First-principles data

We ran RPBE on the Σ51 (1 1 10)[1-10] symmetric tilt grain boundary in bcc Nb (remark: the same calculation in r2SCAN missed its lab check) and found that its grain boundary energy is 0.799 J/m2.
When a Zn atom (with a share of the trapped electrons; neighbours O at 1.92 and 2.02 Å; nearest metal Zn at 2.32 Å; 4.16 Å from the defect) at interstitial H (charge -1; as a hydroxyl; nearest metals Zn at 2.4 Å, Zn at 2.4 Å, Zn at 2.5 Å, Zn at 2.5 Å and Ga at 2.6 Å) in InGaZnO4 (amorphous, low density, 4.75 g/cm³) is calculated with LAK ΔSCF on r²SCAN geometries (remark: not checked against measurements; a learned potential made the glass; it may ionize in a larger cell; metals trap two of the electrons, and in HSE06 such forms are almost never as stable as charge +1; without the cell's charged background, about 0.2 eV higher per unit of positive charge), the Zn 2p core-level shift (CLS) from the mean Zn binding energy in the pristine film is -0.35 eV.
We ran r²SCAN on r²SCAN+rVV10 geometries on one CO molecule in organosilicate glass (SiCOH) with two methyl groups to three Si (modelled as Si27C18O45H54) (at one cell's bottleneck, centred 1.38 Å from the nearest atom of the undisturbed glass, closest contact O to H 2.39 Å) (remark: not checked against measurements; the glass is a bond-switching model; one of the path's saddles is unconfirmed, so the barrier may be too low) and found that its bottleneck energy of the easiest permeation path through the glass, relative to the permeant in vacuum is 0.40 eV and its ETS − E_min for diffusion (TS: highest point of the easiest path through the glass, min: lowest-energy site) is 0.47 eV.
When cleavage of the Ru(C4H6)–CO bond in gas-phase Ru(C4H6)(CO) (ligand: butadiene) is calculated with ωB97M-V//ωB97X-D3(BJ) (remark: not checked against measurements), the dissociation energy at 0 K is 2.06 eV.
We ran r²SCAN-D4//ωB97X-D3(BJ) on the gas-phase dissociative ionization e⁻ + SiMeF → SiF + CH3⁺ + 2 e⁻ (remark: not checked against measurements) and found that its reaction threshold energy from thermochemistry at 0 K is 13.15 eV.
We ran DD-PBE0 on HSE06 geometries on interstitial Fe in wurtzite GaN (space group P63mc) (charge +3, spin 5/2, about C3v symmetry, nucleus: Ga with 4 N at 1.93 to 1.99 Å, 3.87 Å from the atom with the most spin, mean of 3 alike) (remark: the isotropic part lacks core polarization) and found that its Fermi contact term for ⁶⁹Ga is -2.39 MHz and its Ga-69 dipolar hyperfine constant A_dip (A∥ = A_iso + 2A_dip) is 0.34 MHz.
When an O atom (bonded to 2 In and 2 Zn; 4.00 Å from the defect) at interstitial H (charge -1; as H on metal; nearest metals In at 1.9 Å, In at 1.9 Å, In at 3.1 Å, Zn at 3.1 Å and Zn at 3.2 Å) in amorphous indium-zinc oxide (1:2 In:Zn) is calculated with HSE06 on r²SCAN geometries (remark: such values missed their lab check; a learned potential made the glass; usually not the lowest form at this charge), the oxygen-17 quadrupolar coupling C_Q is -1.45 MHz.
We ran r²SCAN+rVV10 on rev-vdW-DF2 geometries on an ordered monolayer of the carboxylic acid C12H24O2 (R-COOH → RCOO* + ½ H2, R = undecyl) on clean molybdenum (110) surface (4.77 molecules/nm², 1 per cell) (remark: not checked against measurements; a carboxylate has bent over, and binds through its carbon too) and found that its ΔE_rxn per molecule (vs uncoated surface + gas, negative if favourable) is -3.32 eV.